Simulation summary

LuYFe4 (F-43m) was studied in GGA-PBEsol, where its phonon-limited resistivity along the most conductive direction at 300 K equals 24.25 micro-ohm cm, its mean spin polarization of the phonon-limited electrical conductivity equals -5 %, its abs(mean current spin polarization), e–ph scattering only equals 5 % and its max. current spin polarization P_max over all directions (e–ph scattering only) equals 5 %.
C49 zirconium disilicide (spin-orbit: if heavy) was studied in r²SCAN, where its phonon-limited resistivity along the most conductive direction at 300 K equals 12.41 micro-ohm cm, its ratio of the resistivity along the least conductive direction to that along the most conductive equals 2.76, its ρ_ph(77 K) from Ziman's formula (r2SCAN, with any SOC correction) equals 1.38 micro-ohm cm, its temperature coefficient of the phonon-limited resistivity at 300 K (r2SCAN, with any spin-orbit correction) equals 0.411 % per K, its electron Drude lifetime τ_D at T = 300 K from r2SCAN, with spin–orbit correction if any equals 20.7 fs and its Drude plasma energy at the r2SCAN level, with any correction for the spin-orbit interaction equals 3.74 eV.
Within GGA-PBEsol, Mn2Ni4Sb4TaZr (I-4) is found to have a phonon-limited resistivity along the most conductive direction at 300 K of 43.49 micro-ohm cm, a mean spin polarization of the phonon-limited electrical conductivity of -44 %, an abs(mean current spin polarization), e–ph scattering only of 44 % and a max. current spin polarization P_max over all directions (e–ph scattering only) of 83 %.
Within GGA-PBEsol, Ca3N8NaZr4 (R-3m) is found to have a phonon-limited resistivity along the most conductive direction at 300 K of 61.96 micro-ohm cm, a ratio of the resistivity along the least conductive direction to that along the most conductive of 1.42, a resistivity due to phonon scattering at 77 K, calculated with Ziman's formula of 4.60 micro-ohm cm, a relative temperature coefficient of the electron-phonon resistivity, d(ln ρ)/dT, at 300 K of 0.452 % per K, an electron momentum relaxation time at 300 K (Drude model) of 18.1 fs and a plasma frequency (PBEsol) of 1.99 eV.
Within r²SCAN, CsP2Zn2 (I4/mmm) (spin-orbit: if heavy) is found to have a phonon-limited resistivity along the most conductive direction at 300 K of 23.54 micro-ohm cm, a ratio of the resistivity along the least conductive direction to that along the most conductive of 7.90, a ρ_ph(77 K) from Ziman's formula (r2SCAN, with any SOC correction) of 5.50 micro-ohm cm, a temperature coefficient of the phonon-limited resistivity at 300 K (r2SCAN, with any spin-orbit correction) of 0.362 % per K, an electron Drude lifetime τ_D at T = 300 K from r2SCAN, with spin–orbit correction if any of 13.4 fs and a Drude plasma energy at the r2SCAN level, with any correction for the spin-orbit interaction of 3.32 eV.
Within r²SCAN, C2Mo2TiZn (P63/mmc) (spin-orbit: if heavy) is found to have a phonon-limited resistivity along the most conductive direction at 300 K of 37.96 micro-ohm cm, a ratio of the resistivity along the least conductive direction to that along the most conductive of 1.23, a ρ_ph(77 K) from Ziman's formula (r2SCAN, with any SOC correction) of 3.92 micro-ohm cm, a temperature coefficient of the phonon-limited resistivity at 300 K (r2SCAN, with any spin-orbit correction) of 0.455 % per K, an electron Drude lifetime τ_D at T = 300 K from r2SCAN, with spin–orbit correction if any of 12.6 fs and a Drude plasma energy at the r2SCAN level, with any correction for the spin-orbit interaction of 3.10 eV.
Within GGA-PBEsol, Ge2Mn2Na (I4/mmm) is found to have a phonon-limited resistivity along the most conductive direction at 300 K of 32.89 micro-ohm cm, an abs(mean current spin polarization), e–ph scattering only of 0.00 % and a max. current spin polarization P_max over all directions (e–ph scattering only) of 0.00 %.
dinickel boride (Ni2B) (I4/mcm) (spin-orbit: if heavy) was studied in r²SCAN, where its phonon-limited resistivity along the most conductive direction at 300 K equals 6.14 micro-ohm cm, its ratio of the resistivity along the least conductive direction to that along the most conductive equals 1.58, its ρ_ph(77 K) from Ziman's formula (r2SCAN, with any SOC correction) equals 0.76 micro-ohm cm, its temperature coefficient of the phonon-limited resistivity at 300 K (r2SCAN, with any spin-orbit correction) equals 0.418 % per K, its electron Drude lifetime τ_D at T = 300 K from r2SCAN, with spin–orbit correction if any equals 23.3 fs and its Drude plasma energy at the r2SCAN level, with any correction for the spin-orbit interaction equals 5.08 eV.
Within r²SCAN, GaNi3Te2 (P63/mmc) is found to have a phonon-limited resistivity along the most conductive direction at 300 K of 15.16 micro-ohm cm, a ratio of the resistivity along the least conductive direction to that along the most conductive of 14.89, a phonon-limited resistivity at 77 K from the Ziman formula (r2SCAN) of 3.72 micro-ohm cm, a r2SCAN phonon-limited TCR at 300 K of 0.358 % per K, an electron transport lifetime τ_tr at 300 K (Drude model, r2SCAN) of 14.0 fs and an intraband plasma energy at the r2SCAN level of 3.98 eV.
B2CZr2 (R-3m) was studied in GGA-PBEsol, where its phonon-limited resistivity along the most conductive direction at 300 K equals 6.68 micro-ohm cm, its ratio of the resistivity along the least conductive direction to that along the most conductive equals 1.07, its resistivity due to phonon scattering at 77 K, calculated with Ziman's formula equals 0.32 micro-ohm cm, its relative temperature coefficient of the electron-phonon resistivity, d(ln ρ)/dT, at 300 K equals 0.533 % per K, its electron momentum relaxation time at 300 K (Drude model) equals 44.2 fs and its plasma frequency (PBEsol) equals 3.98 eV.
Within GGA-PBEsol, XA-type CoFe2Si is found to have a phonon-limited resistivity along the most conductive direction at 300 K of 10.27 micro-ohm cm, a mean spin polarization of the phonon-limited electrical conductivity of 38 %, an abs(mean current spin polarization), e–ph scattering only of 38 % and a max. current spin polarization P_max over all directions (e–ph scattering only) of 38 %.
Within r²SCAN, BaInO (Pmma) (spin-orbit: if heavy) is found to have a phonon-limited resistivity along the most conductive direction at 300 K of 24.86 micro-ohm cm, a ratio of the resistivity along the least conductive direction to that along the most conductive of 180.20, a ρ_ph(77 K) from Ziman's formula (r2SCAN, with any SOC correction) of 8.97 micro-ohm cm, a temperature coefficient of the phonon-limited resistivity at 300 K (r2SCAN, with any spin-orbit correction) of 0.344 % per K, an electron Drude lifetime τ_D at T = 300 K from r2SCAN, with spin–orbit correction if any of 6.1 fs and a Drude plasma energy at the r2SCAN level, with any correction for the spin-orbit interaction of 4.42 eV.
CuNSc2 (P4/nmm) was studied in r²SCAN, where its phonon-limited resistivity along the most conductive direction at 300 K equals 23.91 micro-ohm cm.
AlCo2Fe3 (P-3m1) was studied in GGA-PBEsol, where its phonon-limited resistivity along the most conductive direction at 300 K equals 10.02 micro-ohm cm, its mean spin polarization of the phonon-limited electrical conductivity equals 81 %, its abs(mean current spin polarization), e–ph scattering only equals 81 % and its max. current spin polarization P_max over all directions (e–ph scattering only) equals 86 %.
NiScZn (Cmcm) was studied in r²SCAN, where its phonon-limited resistivity along the most conductive direction at 300 K equals 11.61 micro-ohm cm, its ratio of the resistivity along the least conductive direction to that along the most conductive equals 2.01, its phonon-limited resistivity at 77 K from the Ziman formula (r2SCAN) equals 2.45 micro-ohm cm, its r2SCAN phonon-limited TCR at 300 K equals 0.367 % per K, its electron transport lifetime τ_tr at 300 K (Drude model, r2SCAN) equals 12.4 fs and its intraband plasma energy at the r2SCAN level equals 4.79 eV.
LiRu7Rh4 (P-6m2) (spin-orbit: if heavy) was studied in r²SCAN, where its phonon-limited resistivity along the most conductive direction at 300 K equals 7.60 micro-ohm cm, its ratio of the resistivity along the least conductive direction to that along the most conductive equals 9.03, its electron Drude lifetime τ_D at T = 300 K from r2SCAN, with spin–orbit correction if any equals 10.5 fs, its Drude plasma energy at the r2SCAN level, with any correction for the spin-orbit interaction equals 6.56 eV and its electrical resistivity of a square nanowire 8 nm wide at 300 K (r2SCAN, with any SOC correction) equals 11.1 micro-ohm cm.
Within GGA-PBEsol, Au6HfSc2 (I4/mmm) is found to have a phonon-limited resistivity along the most conductive direction at 300 K of 12.88 micro-ohm cm, a ratio of the resistivity along the least conductive direction to that along the most conductive of 3.57, a resistivity due to phonon scattering at 77 K, calculated with Ziman's formula of 3.25 micro-ohm cm, a relative temperature coefficient of the electron-phonon resistivity, d(ln ρ)/dT, at 300 K of 0.351 % per K, an electron momentum relaxation time at 300 K (Drude model) of 20.0 fs and a plasma frequency (PBEsol) of 3.80 eV.
Se4Ti3 (P63/m) was studied in GGA-PBEsol, where its phonon-limited resistivity along the most conductive direction at 300 K equals 50.45 micro-ohm cm, its ratio of the resistivity along the least conductive direction to that along the most conductive equals 1.74, its resistivity due to phonon scattering at 77 K, calculated with Ziman's formula equals 6.87 micro-ohm cm, its relative temperature coefficient of the electron-phonon resistivity, d(ln ρ)/dT, at 300 K equals 0.385 % per K, its electron momentum relaxation time at 300 K (Drude model) equals 29.6 fs and its plasma frequency (PBEsol) equals 1.68 eV.
OZr2 (Pnnm) was studied in r²SCAN, where its phonon-limited resistivity along the most conductive direction at 300 K equals 26.74 micro-ohm cm, its ratio of the resistivity along the least conductive direction to that along the most conductive equals 1.79, its phonon-limited resistivity at 77 K from the Ziman formula (r2SCAN) equals 4.00 micro-ohm cm, its r2SCAN phonon-limited TCR at 300 K equals 0.391 % per K, its electron transport lifetime τ_tr at 300 K (Drude model, r2SCAN) equals 14.0 fs and its intraband plasma energy at the r2SCAN level equals 3.16 eV.
Within r²SCAN, SrYZr2N4 (R-3m) (spin-orbit: if heavy) is found to have a phonon-limited resistivity along the most conductive direction at 300 K of 21.20 micro-ohm cm, a ratio of the resistivity along the least conductive direction to that along the most conductive of 1.17, a ρ_ph(77 K) from Ziman's formula (r2SCAN, with any SOC correction) of 1.43 micro-ohm cm, a temperature coefficient of the phonon-limited resistivity at 300 K (r2SCAN, with any spin-orbit correction) of 0.465 % per K, an electron Drude lifetime τ_D at T = 300 K from r2SCAN, with spin–orbit correction if any of 11.5 fs and a Drude plasma energy at the r2SCAN level, with any correction for the spin-orbit interaction of 4.38 eV.
Within r²SCAN, Na3CaLaN (P3m1) (spin-orbit: if heavy) is found to have a phonon-limited resistivity along the most conductive direction at 300 K of 44.35 micro-ohm cm, a ratio of the resistivity along the least conductive direction to that along the most conductive of 5.23, a ρ_ph(77 K) from Ziman's formula (r2SCAN, with any SOC correction) of 12.29 micro-ohm cm, a temperature coefficient of the phonon-limited resistivity at 300 K (r2SCAN, with any spin-orbit correction) of 0.352 % per K, an electron Drude lifetime τ_D at T = 300 K from r2SCAN, with spin–orbit correction if any of 6.0 fs and a Drude plasma energy at the r2SCAN level, with any correction for the spin-orbit interaction of 3.66 eV.
CaRhAl4 (Pmma) (spin-orbit: if heavy) was studied in r²SCAN, where its phonon-limited resistivity along the most conductive direction at 300 K equals 12.01 micro-ohm cm, its ratio of the resistivity along the least conductive direction to that along the most conductive equals 2.08, its ρ_ph(77 K) from Ziman's formula (r2SCAN, with any SOC correction) equals 2.04 micro-ohm cm, its temperature coefficient of the phonon-limited resistivity at 300 K (r2SCAN, with any spin-orbit correction) equals 0.385 % per K, its electron Drude lifetime τ_D at T = 300 K from r2SCAN, with spin–orbit correction if any equals 17.4 fs and its Drude plasma energy at the r2SCAN level, with any correction for the spin-orbit interaction equals 3.98 eV.
FeCo2 (P-3m1) was studied in GGA-PBEsol, where its phonon-limited resistivity along the most conductive direction at 300 K equals 3.02 micro-ohm cm, its mean spin polarization of the phonon-limited electrical conductivity equals 95 %, its abs(mean current spin polarization), e–ph scattering only equals 95 % and its max. current spin polarization P_max over all directions (e–ph scattering only) equals 95 %.
MnCo4 (R-3m) was studied in GGA-PBEsol, where its phonon-limited resistivity along the most conductive direction at 300 K equals 10.93 micro-ohm cm, its mean spin polarization of the phonon-limited electrical conductivity equals 74 %, its abs(mean current spin polarization), e–ph scattering only equals 74 % and its max. current spin polarization P_max over all directions (e–ph scattering only) equals 82 %.